First-principles data

[hybrid DFT (HSE06)] H-decorated V_O near the interface between Al2O3 and GaN(0001), depth 1.1 Å in a-Al2O3 from interface 1 with the Ga face (0001) of GaN (remark: one site in one model; includes a wider rearrangement of the stack; a lower structure may be missing; not checked against measurements): energy released on binding a free H atom with the Fermi level in the middle of the GaN band gap = 2.60 eV
[HISS] W_Ga-H complex near the a-SiO2/a-InGaZnO4 interface, z = 0.3 Å into amorphous InGaZnO4, with z = 0 at interface 1 (remark: one site in one model; the passivant doesn't stay bonded at the defect; its depth differs with its charge; not checked against measurements): E_bind of H (isolated-atom reference, positive = stable against loss of the atom), same charge +3 with and without the atom = 3.97 eV, E_bind of H (isolated-atom reference, positive = stable against loss of the atom), same charge +2 with and without the atom = 3.65 eV, binding energy of H relative to a free H atom (positive if bound), Fermi level at the CBM of amorphous InGaZnO4 = 2.88 eV